hybrid DFT (HSE06) gives interstitial C in alpha-Al2O3 [R-3c] (charge +1, spin 1/2, about C1 symmetry, nucleus: Al with 6 O at 1.84 to 2.03 Å, 2.5 Å from the atom with the most spin) (remark: this charge is never the stable one) a quadrupole coupling constant C_Q(²⁷Al) of 3.36 MHz, a quadrupolar asymmetry parameter η_Q of 0.82, a N↑ − N↓ in the atom's Voronoi cell of 0.006 electrons, an integrated s spin density inside the atomic PAW sphere of 0.002 electrons, a p contribution to the site's PAW-sphere spin magnetisation of 0.001 electrons and a d-orbital spin population in the atom's PAW sphere of 0.002 electrons.